Benchmark for perovskite RbMnF3 (Pm-3m)

Density: calculated: r2SCAN+U 4.29 g/cm³; DFT-r2SCAN 4.32 g/cm³; DFT-PBEsol 4.403 g/cm³; r2SCAN+rVV10 4.39 g/cm³; DFT-PBE 4.16 g/cm³; DFT-HSE06 4.25 g/cm³; r2SCANh 4.36 g/cm³ | expt.: 4.298 g/cm³ (single crystal, 298 K, X-ray lattice constant); 4.32 g/cm³ (perovskite); 4.317 g/cm³ (cubic perovskite, 300 K, X-ray density)
C44: calculated: r2SCAN+U 30.1 GPa | expt.: 32 GPa (298 K, Brillouin light scattering); 31.93 GPa (single crystal, 300 K, sound velocity)
Transverse speed of sound: calculated: DFT-PBEsol 2.634 km/s; DFT-r2SCAN 2.788 km/s; LDA+U 2.706 km/s; PBE+U 2.843 km/s; r2SCAN+U 2.8 km/s; SevenNet-0 (machine-learned potential) 2.537 km/s; PET-OMat-S (machine-learned potential) 2.671 km/s | expt.: 2.811 km/s (cubic perovskite, 295 K, Hill average of single-crystal elastic constants, ultrasonic pulse); 2.81 km/s (perovskite structure, polycrystal)
Longitudinal speed of sound: calculated: r2SCAN+U 5.16 km/s; DFT-r2SCAN 5.185 km/s; PET-OMat-S (machine-learned potential) 4.92 km/s; LDA+U 5.132 km/s; PBE+U 5.144 km/s; SevenNet-0 (machine-learned potential) 4.608 km/s; DFT-PBEsol 4.997 km/s | expt.: 5.115 km/s (perovskite, 300 K, Hill average of measured single-crystal constants, ultrasonic pulse)